DFT results

At the LDA level, a neutral antimony self-interstitial (Sb_i) in InGaAsSb [R3m] (52-atom supercell, elemental reference states) shows a formation energy of 2.19 eV.
At the PBE level, the neutral tellurium vacancy (VTe) in paratellurite (tellurium(IV) oxide) (supercell size: 24 atoms, chemical potential limit: Te-rich) shows a formation energy of 5.24 eV.
At the PBEsol level, a neutral Cd-on-Mg antisite (next to 1 S and 3 Te) in CdMg3S3Te [P3m1] (32-atom cell, from the pure elements) shows a formation energy of 1.12 eV.
According to PET-OMAD-S+D3(BJ) (machine-learned potential), neutral antisite molybdenum on the tungsten sublattice (MoW) in WMoS3Se [P3m1] (24-atom supercell, elemental reference states) has a formation energy of -0.23 eV.
At the PET-MAD-S 1.6 (machine-learned potential) level, the neutral tantalum vacancy (Vac_Ta) in TaNb2VC3 [R3m] (28-atom supercell, elemental reference states) shows a formation energy of 5.04 eV.
According to RPBE, the neutral bismuth vacancy (VBi) in Li2NbBiO6 [R3] (40-atom supercell, elemental reference states) (remark: doubtful: it includes the strain energy of another functional's geometry) has a formation energy of 7.41 eV.
According to MACE-MPA-0 (machine-learned potential), the neutral oxygen interstitial (O_i) in C15 Laves phase BaPd2 (supercell size: 24 atoms, chemical potential limit: Ba-rich) has a formation energy of -1.40 eV.
At the MACE-MPA-0+D3(BJ) (machine-learned potential) level, the neutral hydrogen vacancy (VH) (site 2 of 2) in Mg3H4O5 [P-3m1] (48-atom supercell, elemental reference states) shows a formation energy of 2.26 eV.
At the PBE level, the neutral tellurium vacancy (VTe) in palladium ditelluride (PdTe2) [Pa-3] (supercell size: 24 atoms, chemical potential limit: Te-rich) (remark: doubtful: it includes the strain energy of another functional's geometry) shows a formation energy of 1.33 eV.
At the MACE-MPA-0+D3(BJ) (machine-learned potential) level, a neutral O vacancy in LiNbO2 [P63/mmc] (32-atom cell, from the pure elements) shows a formation energy of 5.73 eV.
At the r2SCAN+D3(BJ)-ATM level, the neutral tantalum vacancy (VTa) (site 1 of 2) in KLiTa2O6 [R3] (30-atom supercell, elemental reference states) (remark: doubtful: it includes the strain energy of another functional's geometry) shows a formation energy of 17.20 eV.
At the revTPSS level, neutral antisite tin on the titanium sublattice (SnTi) in TiSnSe4 [P-3m1] (24-atom supercell, elemental reference states) (remark: doubtful: it includes the strain energy of another functional's geometry) shows a formation energy of 2.50 eV.
According to PET-MAD-S 1.6 (machine-learned potential), the neutral sulfur vacancy (VS) in a sheet of tungsten disulphide (WS2) (supercell size: 36 atoms, chemical potential limit: W-rich) has a formation energy of 1.74 eV.
At the r2SCAN level, the neutral boron interstitial (B_i) in C14 HfAl2 (supercell size: 36 atoms, chemical potential limit: Al-rich) shows a formation energy of 2.40 eV.
According to PBE+D3(BJ), neutral antisite aluminum on the gallium sublattice (AlGa) in ordered Ga0.5Al0.5P [P-4m2] (32-atom supercell, elemental reference states) (remark: doubtful: it includes the strain energy of another functional's geometry) has a formation energy of -0.39 eV.
According to MACE-MPA-0 (machine-learned potential), a neutral B interstitial in WMo3N4 [P-6m2] (32-atom cell, from the pure elements) has a formation energy of 3.57 eV.